According to GGA-PBEsol, CoNb8 in #139 has a N(E) within ~0.4 eV of EF of 0.969 states/eV per atom.
At the DFT-LDA level, In8Co in #157 shows a N(E) within ~0.4 eV of EF of 0.529 states/eV per atom.
At the AM05 level, Rh5V3 in #38 shows a N(E) within ~0.4 eV of EF of 1.028 states/eV per atom.
At the r2SCAN+SOC level, Au_Al× (site 2 of 3) in Al4AgAu3La2 in #115 (30-atom cell) shows a N(E) within ~0.4 eV of EF of 0.527 states/eV per atom.
At the DFT-LDA level, Mn_Ru (site 2 of 2) in Al5Ni2Ru3 in #10 (16.7% Mn) shows a N(E) within ~0.4 eV of EF of 0.418 states/eV per atom, an electron spin polarization in an energy window around EF of -28.80 %, a M_tot per cell of 2.401 μ_B and a maximum local spin moment of 2.171 μ_B.
According to MS2, Ni_Pd× in SnNiPdTi in #216 (32-atom cell) has a N(E) within ~0.4 eV of EF of 0.597 states/eV per atom.
At the GGA-PBEsol level, Co_Ni in AuNiTaTi in #99 (1 in 8) shows a N(E) within ~0.4 eV of EF of 0.556 states/eV per atom.
According to GGA-PBEsol, Vac_Rh× (next to 6 Mo and 6 Rh) in Rh2Mo in #63 (36-atom cell) has a N(E) within ~0.4 eV of EF of 0.793 states/eV per atom.
According to BEEF-vdW, a neutral Ta vacancy (site 1 of 3) in HfTa5C5 in C2/m (33-atom cell) has a N(E) within ~0.4 eV of EF of 0.298 states/eV per atom.
At the r2SCAN+SOC level, Vac_Sn× (site 5 of 5) in Sn12ScLa3 in #123 (32-atom cell) shows a N(E) within ~0.4 eV of EF of 0.528 states/eV per atom.
At the mBEEF level, Mo3Ta2Ti in #123 shows a N(E) within ~0.4 eV of EF of 1.090 states/eV per atom.
According to HISS, a neutral Zr interstitial in HfZr2Cu in P4/mmm (32-atom cell) has a N(E) within ~0.4 eV of EF of 0.722 states/eV per atom.
At the OFR2 level, ordered Mo0.25W0.75Te2 in #6 shows a N(E) within ~0.4 eV of EF of 0.270 states/eV per atom.
At the HLE17 level, a neutral He interstitial in Rb2VBr6 in Fm-3m (36-atom cell) shows a N(E) within ~0.4 eV of EF of 0.414 states/eV per atom, an electron spin polarization in an energy window around EF of 76.88 %, a M_tot per cell of 4 μ_B and a maximum local spin moment of 1.498 μ_B.
According to GGA-PBEsol, Zn_Ge in Co2MnGe in #225 (1 in 8) has a N(E) within ~0.4 eV of EF of 0.439 states/eV per atom, an electron spin polarization in an energy window around EF of 66.96 %, a M_tot per cell of 38.03 μ_B and a maximum local spin moment of 2.917 μ_B.
At the GGA-PBEsol level, LaCoC in P42/mmc shows a N(E) within ~0.4 eV of EF of 0.728 states/eV per atom.
At the r²SCAN level, Ti_Zr in ordered Hf0.5Zr0.5B2 in #191 (1 in 4) shows a N(E) within ~0.4 eV of EF of 0.099 states/eV per atom.
According to HSE, Zn substituting for Al (site 6 of 10) in Ag3Al5 in P3m1 (3.33% Zn) (remark: doubtful: differences from other cells or methods may come from unequal k-meshes, smearings or other settings) has a N(E) within ~0.4 eV of EF of 0.311 states/eV per atom.
According to GAM, Ni7Co in #225 has a N(E) within ~0.4 eV of EF of 1.419 states/eV per atom, an electron spin polarization in an energy window around EF of -79.41 % and a maximum local spin moment of 1.911 μ_B.
According to GGA-PBEsol, Ni6PdPt5 in #71 has a N(E) within ~0.4 eV of EF of 1.508 states/eV per atom, an electron spin polarization in an energy window around EF of -35.90 % and a maximum local spin moment of 0.729 μ_B.
According to HSE, Vac_Ru× (next to 4 Hf and 4 Sc) in Ru3HfSc2 in #164 (36-atom cell) has a N(E) within ~0.4 eV of EF of 0.443 states/eV per atom.
According to r²SCAN, Fe_Ni in Ni3Ta in #223 (1 in 24) has a N(E) within ~0.4 eV of EF of 0.782 states/eV per atom, an electron spin polarization in an energy window around EF of -9.40 %, a M_tot per cell of 4.005 μ_B and a maximum local spin moment of 2.727 μ_B.
At the HSE level, Vac_Cu× (site 1 of 4) in In3Cu8Hf in #156 (36-atom cell) shows a N(E) within ~0.4 eV of EF of 0.256 states/eV per atom.
According to GGA-PBEsol, In substituting for Ru in RuCo2Ni in P-6m2 (1 in 9) has a N(E) within ~0.4 eV of EF of 1.255 states/eV per atom, an electron spin polarization in an energy window around EF of -33.11 %, a M_tot per cell of 32.54 μ_B and a maximum local spin moment of 1.583 μ_B.
According to r²SCAN, Sc substituting for Hf (6-fold site) in Hf3Co4Ge2Si2 in C2/m (1 in 9) has a N(E) within ~0.4 eV of EF of 0.602 states/eV per atom.
At the r²SCAN level, a neutral Rh vacancy (site 2 of 2) in IrRh2Zn in I-4m2 (32-atom cell) shows a N(E) within ~0.4 eV of EF of 0.862 states/eV per atom.
According to GGA-PBEsol, Ag_Ni (next to 4 Mn, 4 Ni and 4 Pt) in Ni4Pt3Co2Mn3 in #99 (25% Ag) has a N(E) within ~0.4 eV of EF of 1.069 states/eV per atom, an electron spin polarization in an energy window around EF of 9.14 %, a M_tot per cell of 14.2 μ_B and a maximum local spin moment of 3.693 μ_B.
At the WC level, Cu4PtTi in #216 shows a N(E) within ~0.4 eV of EF of 0.506 states/eV per atom.
According to DFT-LDA, Sn8PdAgNi4 in #12 has a N(E) within ~0.4 eV of EF of 0.376 states/eV per atom.
At the r2SCAN+SOC level, B_i× in Mo3NbAs6 in #8 (30-atom cell) shows a N(E) within ~0.4 eV of EF of 0.397 states/eV per atom.
At the rVV10 level, ordered Sn1.5Si2.5GeC3 in #160 shows a N(E) within ~0.4 eV of EF of 0.133 states/eV per atom.
At the HSE level, Vac_Si× (site 4 of 7) in GeSi7C7Sn in #8 (48-atom cell) shows a N(E) within ~0.4 eV of EF of 0.083 states/eV per atom.